* RbSO2F (P21/m), +2% biaxial strain in the (001) plane: LDA (remark: doubtful) hole mass (harmonic mean over directions) 4.221 m_e
* InSc3N4 (P-6m2), +1.5% shear strain between [11-20] and [0001]: PBE+D3(BJ)-ATM hole mass (harmonic mean over directions) 0.303 m_e, energy relative to the unstrained cell 1.061 meV/atom, shear stress 1.659 GPa
* Y2GeSiO7 (Cm), +2% uniaxial strain along [001]: WC (remark: doubtful) hole mass (harmonic mean over directions) 3.403 m_e
* Tl$_{2}$ClI (#123): GGA-PBE hole mass (harmonic mean over directions) 0.360 m_e, shear modulus (Hill average) 6.44 GPa, Young's modulus (Hill average) 16.99 GPa, elastic constant C11 24.22 GPa, elastic constant C12 16.28 GPa